Simulation summary

Task: estimate the MACE-MPA-0 (machine-learned potential) result for the (110) surface of L10 PtZn (space group P4/mmm) (10.2 Å film).
Answer: specific surface energy 1.46 J/m²

Q: What does PBE give for the (112̄0) surface of trigonal AsGaInSb (space group P3m1, #156) (d_slab = 8.7 Å)?
A: The specific surface energy is 0.36 J/m².

Q: What does SCAN give for the (001) surface of orthorhombic AuCuSn₂ (space group Pnnm, #58) (d_slab = 6.5 Å) (remark: doubtful: it includes the strain energy of another functional's geometry)?
A: The specific surface energy is 0.88 J/m².

Q: What does PBEsol give for the (001) surface of monoclinic GdGaO₃ (gadolinium orthogallate) (space group C2/m, #12) (d_slab = 17.3 Å)?
A: The specific surface energy is 1.82 J/m².